{"compound": "L10 titanium monoaluminide", "method": "GGA-PBEsol", "lowest zone-center optical phonon frequency (negative if imaginary) [1/cm]": 271.6}
{"compound": "bismuthyl fluoride", "space_group": "R-3m, rhombohedral", "system": "+4.5% shear deformation between [1-100] and [0001]", "method": "rVV10", "remark": "doubtful", "direction-averaged hole mass m_h (harmonic mean) [m₀]": 1.669}
{"compound": "ZrSnPt3Se10", "space_group": "P3m1, trigonal", "system": "+1.6% equibiaxial strain in (0001), other strain components zero", "method": "HSE06+D3(BJ)", "DOS near E_F (about ±0.4 eV) [states/eV per atom]": 0.106, "E(ε) − E(0) [meV per atom]": 7.298, "⟨σ_∥⟩ (tension positive) [GPa]": 3.336}
{"compound": "MgAgInTe3", "space_group": "Cm, monoclinic", "method": "DFT-LDA", "remark": "doubtful: the gap is so narrow that the bands may be crossed or inverted", "computed VBM–CBM gap [eV]": 0.1}
{"compound": "double perovskite LiLa2TaO6", "system": "+1.2% shear deformation between [100] and [010]", "method": "r2SCAN+SOC", "E(ε) − E(0) [meV per atom]": 0.282, "shear stress [GPa]": 0.582}
{"compound": "FeSi5", "space_group": "I4/mcm", "system": "on the lattice of FeGa5", "method": "r2SCAN meta-GGA", "computed VBM–CBM gap [eV]": 0.0}
{"compound": "NaCaIrH6", "space_group": "P4/nmm, tetragonal", "system": "+1.6% equibiaxial strain in (001)", "method": "r2SCAN meta-GGA", "E(ε) − E(0) [meV per atom]": 1.497, "⟨σ_∥⟩ (tension positive) [GPa]": 1.558}
{"compound": "Zn2ScPd3", "space_group": "P4/mmm", "method": "PET-OMat-S (machine-learned potential)", "single-crystal elastic constant C44 [GPa]": 49.90, "Poisson's ratio (Hill)": 0.376}
{"compound": "Rb4BeAsP", "space_group": "R3m", "system": "on the lattice of Cs4BeAsP", "method": "rSCAN", "m_e* [m₀]": 0.29}
{"compound": "Ag2Li2TiS4", "space_group": "I-42m", "method": "GGA-PBEsol", "lowest zone-center optical phonon frequency (negative if imaginary) [1/cm]": 55.17, "ε_∞ (isotropic average)": 6.525, "zero-frequency electronic refractive index (directional average)": 2.554}
{"compound": "MgBH5", "space_group": "C2/c, monoclinic", "method": "r2SCAN meta-GGA", "direction-averaged hole mass m_h (harmonic mean) [m₀]": 1.430}
{"compound": "SrMgSi", "space_group": "Pnma", "system": "+2% uniaxial strain along [100], other dimensions held", "method": "PET-MAD-S 1.6 (machine-learned potential)", "E(ε) − E(0) [meV per atom]": 3.132, "uniaxial normal stress (compression negative) [GPa]": 1.939}